Calculations on K$_2$NaLiTe$_2$ in P$\bar{4}$m2 with GGA-PBEsol yield an average electronic part of the relative permittivity of 4.446, a directionally averaged long-wavelength refractive index of 2.108 and an optical anisotropy Δn (n$_e$ − n$_o$) of -0.044.
With PET-OMat-S (machine-learned potential), we obtain for Ba$_2$STe in P4/mmm a mean atomic volume of 40 Å³/atom.
Calculations on Hg$_2$Zn$_3$SSe$_4$ in R3m with Stillinger-Weber (force field) yield an isotropic shear modulus μ (Hill approximation) of 25.99 GPa, a Hill-averaged Young's modulus of 68.73 GPa, an elastic stiffness constant C$_{11}$ of 106.3 GPa, an elastic stiffness constant C$_{12}$ of 48.56 GPa, an elastic stiffness constant C$_{13}$ of 42.76 GPa and an elastic stiffness constant C$_{33}$ of 100.1 GPa.
With r2SCAN+rVV10, we obtain for SnMgSe$_2$ in P6$_3$mc (+1.6% axial strain along [1$\bar{1}$00] at fixed cross-section) a lowest ω$_{opt}$(Γ) (< 0 if imaginary) of 21.12 cm-1.
With LDA, we obtain for alpha-TiCu$_4$ a mean atomic volume of 12 Å³/atom.
Calculations on HfTiNbN3 in I4mm (at 1.5 GPa) with r²SCAN yield a lowest ω$_{opt}$(Γ) (< 0 if imaginary) of 129.2 cm-1.
Calculations on Pd5Ag3 in Cmmm with PET-OMAD-S (machine-learned potential) yield a lowest ω$_{opt}$(Γ) (< 0 if imaginary) of 90.32 cm-1.
With GGA-PBEsol, we obtain for Zr$_8$Pd in I4/mmm a mean density of states in a window of roughly ±0.2 eV centred on E$_F$ of 1.392 states/eV per atom, an isotropic shear modulus μ (Hill approximation) of 24.30 GPa, a Hill-averaged Young's modulus of 67.71 GPa, an elastic stiffness constant C$_{11}$ of 125.5 GPa, an elastic stiffness constant C$_{12}$ of 88.77 GPa and an elastic stiffness constant C$_{13}$ of 99.15 GPa.
Calculations on WTe$_3$Se$_8$ in R$\bar{3}$m with r2SCAN+SOC yield a calculated E$_g$ of 0.0 eV.
Calculations on Ba$_4$SeTe$_3$ in Pmmm with MACE-MPA-0 (machine-learned potential) (remark: without LO-TO splitting) yield an ω$_{max}$(Γ) of 116 cm-1.
With r²SCAN, we obtain for BeCdZn2S4 in R3m (+1.5% biaxial strain in the (0001) plane) a cell length a of 3.845 angstrom, a cell parameter along the c axis of 37.53 angstrom, a ρ$_{calc}$ of 3.945 g/cm^3, a mean NN distance of 2.280 angstrom, a shortest S–neighbor distance in the first coordination shell of 2.078 angstrom and a largest S–ligand distance in the first coordination shell of 2.514 angstrom.
Calculations on Rb$_2$LaBiTe$_2$S$_2$ in P2/m with GGA-PBEsol yield a mean atomic volume of 34 Å³/atom.
Calculations on rock-salt MgSe in Fm-3m (-3% biaxial strain in the (001) plane) with SCAN0 yield a calculated lowest direct band-gap energy E$_{dir}$ of 4.914 eV. Measurements on unstrained MgSe (zincblende, F-43m) find a band gap of 4.0 eV.
With LDA, we obtain for LaHgBiO in P4/nmm (remark: doubtful: it includes the strain energy of another functional's geometry) a formation energy per atom of -1.7 eV atom⁻¹.
Calculations on InGa$_3$NAs$_3$ in Pm (+1% biaxial strain parallel to (010)) with SevenNet-0 (machine-learned potential) yield a strain-induced change in total energy of 1.114 meV atom⁻¹ and an average in-plane stress (tensile positive) of 0.814 GPa.
With SevenNet-l3i5 (machine-learned potential), we obtain for MgHgO$_2$ in C2/c a lowest ω$_{opt}$(Γ) (< 0 if imaginary) of 44.38 cm-1.
Calculations on BaAg$_2$SnTe$_4$ in I222 with optB88-vdW yield an isotropic shear modulus μ (Hill approximation) of 10.54 GPa, a Hill-averaged Young's modulus of 27.82 GPa, a ν$_H$ of 0.319, a polycrystalline longitudinal sound velocity of 2.626 km s⁻¹, a v$_t$ (polycrystal) of 1.354 km s⁻¹ and a Debye temperature from elastic wave velocities of 137.4 K.
Calculations on GaAl$_3$N$_4$ in P3m1 (+1.5% axial strain along [0001] at fixed cross-section) with r²SCAN yield a mean NN distance of 1.907 angstrom, a shortest Al–neighbor distance in the first coordination shell of 1.901 angstrom and a largest Al–ligand distance in the first coordination shell of 1.912 angstrom.
Calculations on Mo$_2$O$_3$ in R$\bar{3}$c with TASK yield a mean density of states in a window of roughly ±0.2 eV centred on E$_F$ of 0.130 states/eV per atom.
With LDA, we obtain for CoAsS in Pmn2$_1$ a mean density of states in a window of roughly ±0.2 eV centred on E$_F$ of 0.107 states/eV per atom.
With AM05, we obtain for KAgGa$_2$S$_4$ in I$\bar{4}$2m a mean atomic volume of 24 Å³/atom.
With PBEsol+SOC, we obtain for Sm$_2$Rh$_6$BC in Fm$\bar{3}$m a mean density of states in a window of roughly ±0.2 eV centred on E$_F$ of 2.274 states/eV per atom, a largest atomic spin magnetic moment of 5.144 μ_B and a maximum absolute local orbital moment of 2.146 μ_B.
With optB88-vdW, we obtain for KIrTe$_2$ in P$\bar{3}$m1 (remark: without LO-TO splitting) an ω$_{max}$(Γ) of 173 cm-1.
Calculations on HfV5Sn2 in P-4m2 with r²SCAN yield a calculated E$_g$ of 0.0 eV.
Calculations on Mg$_2$NbPd$_3$ in P4/mmm with vdW-DF yield a mean atomic volume of 17 Å³/atom.
Calculations on PbTi2SnO6 in R3m with r²SCAN yield a formation energy per atom of -2.5 eV atom⁻¹.
With r²SCAN, we obtain for Ga$_2$AlP$_2$As in P3m1 a formation energy per atom of -0.6 eV atom⁻¹.
Calculations on F in R$\bar{3}$m (under 2 GPa) with HSE06+D3 (remark: without LO-TO splitting) yield an ω$_{max}$(Γ) of 1106 cm-1.
Calculations on Mn2N in P63/mmc (at 2 GPa) with HSE yield a calculated E$_g$ of 0.0 eV.
With r²SCAN, we obtain for HfNb$_2$Ti$_3$N$_6$ in P312 (at the lattice parameters of HfNb$_2$Mo$_3$N$_6$) a resistivity ρ at 300 K of 37 μΩ cm.
With r2SCAN+D3(BJ), we obtain for BaSrTe$_2$ in P4/mmm an average electronic part of the relative permittivity of 5.384, a directionally averaged long-wavelength refractive index of 2.320 and an optical anisotropy Δn (n$_e$ − n$_o$) of -0.001.
With MACE-MPA-0 (machine-learned potential), we obtain for MnNiPtAl in F-43m a lowest ω$_{opt}$(Γ) (< 0 if imaginary) of 130.7 cm-1.